First-principles data

crystal  symmetry  case  theory  remark  result
(Ga + Mo)-doped rutile TiO₂ (8-f.u. cell, Ti sites substituted with 2 Ga and 1 Mo)  -  most stable configuration found, fully relaxed cell, orthorhombic Imm2, parent rutile axes with a ≤ b, monodomain, constant strain, T = 0 K  r2SCAN+rVV10 with PBEsol's Born charges and ε∞  this method missed its lab check; the cell is polar, so this may be a frozen ferroelectric's response; undoped rutile TiO2 comes out much too soft  dielectric constant along b between fields of ±1 MV/cm 75.5; P_ind along b (E = 1 MV/cm, stiffer sense) 6.52 μC/cm²; ESD at 1 MV/cm along b (stiffer bias polarity) 3.12 J/cm³; induced dipole moment per unit volume at 1 MV/cm along the dielectrically softer sense of b 6.67 μC/cm²; charged energy density for a b-axis field of 1 MV/cm with the dielectrically softer polarity 3.22 J/cm³
hydroxylated monoclinic ZrO2(-111), with 4.5 bridging OH per nm²  -  bis(dimethylamino)dimethylsilane adsorbed, 1.33 nm² cell, gas at 10 Pa  transition-state theory on r2SCAN+rVV10  not checked against measurements; includes a rearrangement of the surface  log10 of the fractional coverage of physisorbed or chemisorbed intact molecules in equilibrium with the gas at 250 °C, not counting reactions -2.9
a-InGaO (In:Ga = 2:1)  -  O atom (bonded to 1 In and 2 Ga at 1.89 to 2.15 Å), quenched sample no. 2, free of defects  r2SCAN  such values missed their lab check; a learned potential made the glass  C_Q (e²qQ/h) of ¹⁷O 4.33 MHz; quadrupole asymmetry parameter η 0.54
4H-SiC  P6₃mc  hydrogen interstitial defect, 4H polytype, charge 0, spin 1/2, about C3v symmetry, nucleus: Si with 4 C at 1.88 to 1.89 Å, 3.95 Å from the atom with the most spin, mean of 3 alike  PBEsol on HSE06 geometries  this charge is never the stable one; the isotropic part lacks core polarization  Fermi-contact hyperfine coupling a for silicon-29 -30.4 MHz; anisotropic ²⁹Si hyperfine constant b (A∥ = a + 2b) -3.29 MHz